First-principles data

compound & symmetry & theory & result \\
\hline
cadmium orthotellurate & P2$_{1}$/c, #14 & HSE06 & average volume per atom 12.6 Å³/atom \\
Ba$_{2}$TiS$_{4}$ & Pnma, #62 & r2SCAN & theoretical density 3.83 g/cm³; formation energy ΔE$_{cp}$ relative to the most competing phases -15 meV per atom; cohesive energy (E$_{coh}$) 5.06 eV atom⁻¹ \\